According to HSE06, ZrSn3O8 in I-42m, #121 has a calculated bandgap energy of 3.57 eV.
According to HSE12s, a (10-10)-oriented surface of Ni2H in P-3m1, #164 (10.9 Å thick) has a calculated bandgap energy of 0.00 eV.
According to HSE06, Sr2CrO3 in Immm has a calculated bandgap energy of 1.50 eV.
According to BEEF-vdW, the (11-20) surface of Ca2NH in R-3m (7.1 Å film) has a calculated bandgap energy of 1.02 eV.
At the HSE06 level, VWMoRu in F-43m shows a calculated bandgap energy of 0.00 eV.
At the HSE12s level, a (1 0 0)-oriented surface of RbKCaH4 in I4mm, #107 (11.0 Å thick) shows a calculated bandgap energy of 3.93 eV.
According to r2SCAN, VSn in I4/mmm, #139 has a calculated bandgap energy of 0.00 eV.
According to PBEsol+DMFT, a (1 0 1)-oriented surface of Mn3Co7 in P4/mmm, #123 (4.8 Å thick) (remark: not the ground state) has a calculated bandgap energy of 0.00 eV.
At the HISS level, Ga3Al2P5 in C2 shows a calculated bandgap energy of 2.59 eV.
According to HSE06, a (11-20)-oriented surface of BaLaTe2 in R-3m, #166 (4.6 Å thick) has a calculated bandgap energy of 0.00 eV.
At the HISS level, a (11-20)-oriented surface of CdZn4S2Se3 in R3m, #160 (4.0 Å thick) shows a calculated bandgap energy of 3.79 eV.
According to HSE06, the (100) surface of TiNb5 in Cmmm (9.2 Å film) has a calculated bandgap energy of 0.00 eV.
According to HISS, ordered Hf0.25Ti1.75N in Imm2, #44 has a calculated bandgap energy of 0.00 eV.
At the HSE06 level, the (100) surface of Hf2TaNbGe2 in Immm (3.8 Å film) shows a calculated bandgap energy of 0.00 eV.
At the r²SCAN+rVV10 level, Ru4Rh5 in I4/mmm, #139 shows a calculated bandgap energy of 0.00 eV.
At the HSE06 level, BaSn2Te3 in P-3m1 shows a calculated bandgap energy of 1.07 eV.